compound & space group & case & theory & remark & result \\
\hline
Ga₂Si₂O₇ & P2₁/c & oxygen-site vacancy, 4e (0.3, 0.51, 0.15), under optimal growth conditions for forming this defect & r2SCAN with HSE06 band edges & further charges may be stable & formation energy (charge +2, Fermi level at VBM) -4.93 eV; formation energy (charge +1, Fermi level at VBM) -1.39 eV; formation energy (charge 0, Fermi level at VBM) 1.60 eV \\
Os₂Mg₄LiH₁₃ & P6₃/mmc & hydrogen-site vacancy, Wyckoff position 2b (0, 0, 0.25), chemical potentials fixed by the host's decomposition products & r2SCAN with HSE06 band edges & further charges may be stable & formation energy (charge +1, Fermi level at VBM) -2.35 eV; formation energy (charge 0, Fermi level at VBM) 0.81 eV; formation energy (charge -1, Fermi level at VBM) 4.29 eV \\
InSiTe₃ & C2/m & iodine incorporated on the tellurium sublattice, 4i site at (0.25, 0, 0.26), under the growth conditions most favorable for the defect & r2SCAN+rVV10 with HSE06 band edges & further charges may be stable & formation energy (charge +1, Fermi level at VBM) 0.12 eV; formation energy (charge 0, Fermi level at VBM) 1.18 eV \\
lithium hexahydridoplatinate(IV) & Fm3̄m & zinc incorporated on the lithium sublattice, equilibrated with the crystal's decomposition phases & r2SCAN with HSE06 band edges & - & formation energy (charge +1, Fermi level at VBM) -0.93 eV; formation energy (charge 0, Fermi level at VBM) 2.93 eV; formation energy (charge -1, Fermi level at VBM) 7.05 eV \\
dicopper oxide & Pn3̄m & silver incorporated on the copper sublattice, at the chemical potential limit most favorable to the defect & r2SCAN with HSE06 band edges & - & formation energy (charge 0, Fermi level at VBM) 0.52 eV \\
NbAg₃S₄ & P4̄3m & niobium antisite on the silver site, at the chemical potential limit most favorable to the defect & r2SCAN+rVV10 with HSE06 band edges & - & formation energy (charge +2, Fermi level at VBM) 2.20 eV; formation energy (charge +1, Fermi level at VBM) 2.02 eV; formation energy (charge 0, Fermi level at VBM) 2.93 eV; formation energy (charge -1, Fermi level at VBM) 5.08 eV \\
double perovskite ScCa₂SbO₆ & - & oxygen-site vacancy, 4e (0.36, 0.21, 0.05), under optimal growth conditions for forming this defect & r2SCAN with HSE06 band edges & further charges may be stable & formation energy (charge +2, Fermi level at VBM) -3.72 eV; formation energy (charge +1, Fermi level at VBM) -0.93 eV; formation energy (charge 0, Fermi level at VBM) 1.93 eV \\
β-AgVO3 & Cm & Ag vacancy, site 2a at 0.3 0 0.91, in equilibrium with the phases into which the crystal would decompose & r2SCAN with HSE06 band edges & further charges may be stable & formation energy (charge +1, Fermi level at VBM) 1.98 eV; formation energy (charge 0, Fermi level at VBM) 1.52 eV; formation energy (charge -1, Fermi level at VBM) 2.07 eV \\